{"formula": "Y4CI5", "sg": "#12", "xc": "r²SCAN+rVV10", "spin polarization of the current (negative for minority spin) [%]": 0.0, "RMS Fermi velocity vF,rms [10⁵ m/s]": 2.59, "smallest unscreened plasma frequency for any polarisation direction [eV]": 0.43, "resistivity–mean free path product [10⁻¹⁶ Ω m²]": 56.3, "resistivity times electron mean free path along the axis where the product is smallest [10⁻¹⁶ Ω m²]": 26.5, "ρλ along the worst axis [10⁻¹⁶ Ω m²]": 424.4}
{"formula": "CuHgSeCl", "sg": "#55", "xc": "r²SCAN+D4", "heat of formation [eV per atom]": -0.47}
{"formula": "LiHF2 (lithium bifluoride)", "sg": "#58", "xc": "DFT-HSE06", "mean atomic volume [Å³ per atom]": 8.1}
{"formula": "Zr3Al4C6", "sg": "R-3m", "xc": "DFT-r2SCAN", "spin polarization of the current (negative for minority spin) [%]": 0.0, "smallest unscreened plasma frequency for any polarisation direction [eV]": 0.85, "largest principal value of the plasma frequency tensor [eV]": 3.07, "resistivity–mean free path product [10⁻¹⁶ Ω m²]": 38.2, "resistivity times electron mean free path along the axis where the product is smallest [10⁻¹⁶ Ω m²]": 26.8, "ρλ along the worst axis [10⁻¹⁶ Ω m²]": 252.6}